Simulation summary

[LDA] Ni3S2 (R32), (0001) surface, 9.3 Å film: electronic density of states near the Fermi level (within about 0.2 eV) = 0.894 states/eV per atom
[r2SCAN+D3(BJ)] orthorhombic ordered Mg0.5Zn0.5O (Cmmm), Cl-on-O substitution (site 3 of 4), 1/12 substitution: substitutional energy = 5.40 eV
[r²SCAN] monoclinic K2H2FeOF5 (C2/c), neutral vacant F site (site 3 of 3), 44 atoms/cell: average outward movement of the atoms coordinating the defect site = 0.085 Å, largest displacement of a host atom = 1.521 Å
[PBEsol+SOC] Y3MnAl3Si2 (P-62m) (remark: not the ground state): electronic density of states near the Fermi level (within about 0.4 eV) = 0.516 states/eV per atom, maximum atom-resolved spin moment = 2.081 Bohr magnetons, magnitude of the largest atomic orbital magnetic moment = 0.041 Bohr magnetons
[PBEsol] trigonal Mg3Y3IrZn2 (P31m), neutral vacant Zn site, 27 atoms per supercell, pure elements as reference: formation energy E_f = 0.99 eV
[GAM] Y6NiSn2 (P-62m), neutral Y vacancy (14-fold site), 27-atom cell: electronic density of states near the Fermi level (within about 0.4 eV) = 1.124 states/eV per atom
[r²SCAN] tetragonal YRh3P (I4mm), Co-on-Rh substitution (12-fold site), 1/15 substitution: electronic density of states near the Fermi level (within about 0.4 eV) = 0.614 states/eV per atom
[OFR2] V6WMo (Amm2), Ta substituting for Mo, 1 in 4: electronic density of states near the Fermi level (within about 0.4 eV) = 1.333 states/eV per atom